A Si atom (bonded to 1 H at 1.50 Å, 1 O at 1.73 Å and 3 Si at 2.35 to 2.53 Å; bonded to the added H; 0.6 Å into the Si from the interface) at a regular Si-Si bond with added H (charge -1; 0.3 Å into the amorphous SiO2 from the interface) in a stack of SiO₂/Si(001) was studied in r²SCAN ΔSCF on HSE06 geometries (remark: atoms' shifts narrowly missed their lab check; one small model of the interface; the passivant doesn't stay bonded at the defect; the frozen core made Si's shifts 12% too large in test molecules), where its Si 2p core-level binding-energy shift ΔEB from the average peak position inside the pristine silicon equals -0.05 eV.
A Si atom (bonded to 4 O at 1.59 to 1.65 Å; 3.3 Å from the defect's centre; 2.0 Å into the amorphous SiO2 from the interface) at a Si dangling bond (backed by three C) (charge 0; spin moment 1 μB; 0.4 Å into the 4H-SiC from the interface) in a stack of SiO₂/4H-SiC(1-100) stack was studied in HSE06 ΔSCF (remark: atoms' shifts narrowly missed their lab check; one small model of the interface; the mean of any spin-split line; the frozen core made Si's shifts 12% too large in test molecules), where its ΔEB(Si 2p) relative to the same atom in the defect-free system equals -0.02 eV.